TASK run on rhombohedral CuSiPS in R3m finished: hole eff. mass (directional harmonic avg.) = 0.581 m0
DFT (r2SCAN) run on monoclinic Cu2HgSiSSe3 in Cm finished: hole eff. mass (directional harmonic avg.) = 0.267 m0
r²SCAN+rVV10 run on monoclinic Ba5Sb2P2 in Cc finished: hole eff. mass (directional harmonic avg.) = 0.651 m0, ΔH_mix relative to Ba5P4 (Cmce) and Ba5Sb4 (Cmce) = 31.23 meV per atom
r²SCAN+D3(BJ) run on CsRb5Cl2Br4 in C2/m finished: hole eff. mass (directional harmonic avg.) = 1.814 m0, ΔH_mix relative to Cs3ClBr2 (Immm) and Rb3ClBr2 (Immm) = 2.680 meV per atom
mBEEF run on monoclinic Tl2PdHgF6 in C2/m (remark: doubtful) finished: hole eff. mass (directional harmonic avg.) = 1.525 m0
DFT (r2SCAN) run on In2Al3GaP4Sb2 in Cm finished: hole eff. mass (directional harmonic avg.) = 0.211 m0, maximum zone-centre vibrational frequency of the computational cell = 417.5 cm^-1, ΔH_mix relative to InGa2P2Sb (Cm) and InAl2P2Sb (Cm) = 1.564 meV per atom
DFT (r2SCAN) run on BaSr2Al2MoO9 in P-3m1 (remark: doubtful) finished: hole eff. mass (directional harmonic avg.) = 1.233 m0
DFT (PBEsol) run on MgCu2Te2 in R-3m finished: hole eff. mass (directional harmonic avg.) = 0.332 m0, single-crystal elastic constant C11 = 95.96 GPa, single-crystal elastic constant C12 = 44.21 GPa, single-crystal elastic constant C13 = 36.56 GPa, single-crystal elastic constant C33 = 140.8 GPa
r²SCAN+D3(BJ)-ATM run on orthorhombic BaScAgTe3 in Cmcm finished: hole eff. mass (directional harmonic avg.) = 0.302 m0
TM run on SnPbCl4 in P-1 finished: hole eff. mass (directional harmonic avg.) = 2.278 m0
DFT (LDA) run on rhombohedral CaZnC2N4 in R-3m, (1+1) SL finished: hole eff. mass (directional harmonic avg.) = 0.960 m0
DFT (PBEsol) run on ZrPbO4 in I41/a finished: hole eff. mass (directional harmonic avg.) = 2.750 m0, polycrystalline shear modulus in the Voigt-Reuss-Hill approximation = 38.67 GPa, Young's modulus E in the Hill approximation = 107.8 GPa, single-crystal elastic constant C11 = 341.4 GPa, single-crystal elastic constant C12 = 118.8 GPa